First-principles data

monolayer ZrS2 on RuO2(110) was studied in r2SCAN+rVV10 with HSE06 band edges (remark: this method failed a lab check: a barrier's change between two contacts, against spectra), where its Schottky barrier height for electrons equals 0.541 eV and its Schottky barrier height for holes equals 1.44 eV. a Zr3Si2/Ge(110) Schottky contact was studied in r2SCAN with HSE06 band edges, where its Schottky barrier height for electrons equals 0.575 eV and its Schottky barrier height for holes equals 0.0777 eV. Within r2SCAN with hybrid band edges, a-Nb0.9Zr0.1O2.45 deposited on 4H-SiC (remark: a learned potential made the glass; this method failed a lab check: barrier for electrons) is found to have a ΔEc (Nb0.9Zr0.1O2.45 relative to 4H-SiC) of -0.155 eV. Within r2SCAN+rVV10 with HSE06 band edges, Pm-3n Nb3Te(111) on a Pmn21 Cu2CdSiS4(010) substrate (remark: this method failed a lab check: a barrier's change between two metals on one substrate) is found to have a Schottky barrier height for electrons of 1.14 eV and a Schottky barrier height for holes of 1.22 eV. Fm-3m Au(110) on a R3c BaB2O4(11-20) substrate was studied in r2SCAN+rVV10 with HSE06 band edges (remark: this method failed a lab check: a barrier's change between two metals on one substrate), where its Schottky barrier height for electrons equals 3.46 eV and its Schottky barrier height for holes equals 3.26 eV. Within r2SCAN with hybrid band edges, a-Nd2O3 deposited on GaN (remark: a learned potential made the glass; this method failed a lab check: barrier for electrons; 4f levels left out) is found to have a ΔEc (Nd2O3 relative to GaN) of 1.67 eV. Within r2SCAN with hybrid band edges, a-Zn0.8B0.2O1.1 deposited on GaN (remark: a learned potential made the glass; this method failed a lab check: barrier for electrons) is found to have a ΔEc (Zn0.8B0.2O1.1 relative to GaN) of 0.295 eV. monolayer α-In2Se3 (tetrahedral In down) on Pt(111) was studied in r2SCAN+rVV10 with HSE06 band edges (remark: this method failed a lab check: a barrier's change between two contacts, against spectra), where its Schottky barrier height for electrons equals 0.644 eV and its Schottky barrier height for holes equals 0.893 eV. C2/m TaTe2(20-1) on an I4/mmm Sr4As2O(001) substrate was studied in r2SCAN+rVV10 with HSE06 band edges (remark: this method failed a lab check: a barrier's change between two metals on one substrate), where its Schottky barrier height for electrons equals 1.40 eV and its Schottky barrier height for holes equals 0.348 eV. Within r2SCAN+rVV10 with HSE06 band edges, Cmcm CaAg(001) on a P63/m Si3N4(10-10) substrate (remark: this method failed a lab check: a barrier's change between two metals on one substrate) is found to have a Schottky barrier height for electrons of 3.67 eV and a Schottky barrier height for holes of 2.12 eV. Within r2SCAN+rVV10 with HSE06 band edges, P63/mmc Zr(0001) on Aem2 Bi2TeO5(100) (remark: this method failed a lab check: a barrier's change between two metals on one substrate) is found to have a Schottky barrier height for electrons of 0.983 eV and a Schottky barrier height for holes of 2.10 eV. R-3m Bi(01-12) on a Fm-3m YN(100) substrate was studied in r2SCAN+rVV10 with HSE06 band edges (remark: this method failed a lab check: a barrier's change between two metals on one substrate), where its Schottky barrier height for electrons equals 0.300 eV and its Schottky barrier height for holes equals 0.765 eV. I4/mcm Hf2Si(211) on a F-43m BP(110) substrate was studied in r2SCAN+rVV10 with HSE06 band edges (remark: this method failed a lab check: a barrier's change between two metals on one substrate), where its Schottky barrier height for electrons equals 1.20 eV and its Schottky barrier height for holes equals 0.746 eV. P6422 TaSi2(10-10) on a P-3m1 ZrSe2(0001) substrate was studied in r2SCAN+rVV10 with HSE06 band edges (remark: this method failed a lab check: a barrier's change between two metals on one substrate), where its Schottky barrier height for electrons equals 0.151 eV and its Schottky barrier height for holes equals 0.695 eV. Fm-3m ThN(111) on P-3m1 La2O2S(0001) was studied in r2SCAN+rVV10 with HSE06 band edges (remark: this method failed a lab check: a barrier's change between two metals on one substrate), where its Schottky barrier height for electrons equals 1.32 eV and its Schottky barrier height for holes equals 2.77 eV. Within r2SCAN with HSE06 band edges, Sr on AlSb(110) (remark: this method failed a lab check: a barrier's change between two contacts on one III–V crystal; this method failed a lab check: a barrier's change between two nitrides or other such compounds on Si or Ge) is found to have a Schottky barrier height for electrons of 0.667 eV and a Schottky barrier height for holes of 0.904 eV. Ag(111) on AlF3(11−20) (rhombohedral trifluoride structure) was studied in r2SCAN+rVV10 with HSE06 band edges, where its Schottky barrier height for electrons equals 1.43 eV. a CoAl/AlSb(001) Schottky contact was studied in r2SCAN with HSE06 band edges (remark: this method failed a lab check: a barrier's change between two contacts on one III–V crystal; this method failed a lab check: a barrier's change between two nitrides or other such compounds on Si or Ge), where its Schottky barrier height for electrons equals 0.989 eV and its Schottky barrier height for holes equals 0.582 eV. TiN(001) on InTaO4(010) (wolframite structure) was studied in r2SCAN+rVV10 with HSE06 band edges, where its Schottky barrier height for electrons equals 1.27 eV. Fd-3m LaMg2(111) on C2/m MgV2O6(201) was studied in r2SCAN+rVV10 with HSE06 band edges (remark: this method failed a lab check: a barrier's change between two metals on one substrate), where its Schottky barrier height for electrons equals 0.411 eV and its Schottky barrier height for holes equals 3.57 eV. Within r2SCAN with HSE06 band edges, HfB2 on InAlAs2(110) (remark: this method failed a lab check: a barrier's change between two contacts on one III–V crystal; this method failed a lab check: a barrier's change between two nitrides or other such compounds on Si or Ge) is found to have a Schottky barrier height for electrons of 0.533 eV and a Schottky barrier height for holes of 0.827 eV. C2/m CuAl(11-2) on a R-3m RbLaS2(10-14) substrate was studied in r2SCAN+rVV10 with HSE06 band edges (remark: this method failed a lab check: a barrier's change between two metals on one substrate), where its Schottky barrier height for electrons equals 0.877 eV and its Schottky barrier height for holes equals 2.55 eV. P63/mmc Cr2AlC(0001) on F-43m BAs(110) was studied in r2SCAN+rVV10 with HSE06 band edges (remark: this method failed a lab check: a barrier's change between two metals on one substrate), where its Schottky barrier height for electrons equals 1.34 eV and its Schottky barrier height for holes equals 0.410 eV. Im-3m Na(110) on a P63/mmc K3P(10-10) substrate was studied in r2SCAN+rVV10 with HSE06 band edges (remark: this method failed a lab check: a barrier's change between two metals on one substrate), where its Schottky barrier height for electrons equals 0.448 eV and its Schottky barrier height for holes equals 0.425 eV.